Calculated properties

trigonal Zn₂SSe (space group #156) (-0.75% [0001] uniaxial strain) was studied in DFT-PBEsol (remark: without LO-TO splitting), where its highest zone-center phonon equals 305 cm-1.

L12 AlFe₃ (space group #221) was studied in DFT-PBEsol (remark: without LO-TO splitting), where its highest zone-center phonon equals 370 cm-1.

Within GFN1-xTB (tight binding), cubic NiSi₂ (space group #225) (uniaxial ε_[001] = -3%, ε⊥ = 0) (remark: without LO-TO splitting) is found to have a highest zone-center phonon of 247 cm-1.

Within EAM (force field), rhombohedral Pd₂Pt₃ (space group #166) (remark: without LO-TO splitting) is found to have a highest zone-center phonon of 188 cm-1.